First-principles data

free-standing (0001) film of 6 cation layers cut from hexagonal (P-3m1) La₂O₃, indexed on a 3.9 × 3.9 × 6.1 Å cell, 2×2 cell, bare, doped with 1 Si for La and 1 N for O per 53 Å² cell, dopants in the second cation layer
functional: r2SCAN+rVV10
remark: not checked against measurements
minimum separation d_min between silicon and nitrogen atoms: 1.73 angstrom
bond-vector change averaged over bonds far from the dopants: 0.07 angstrom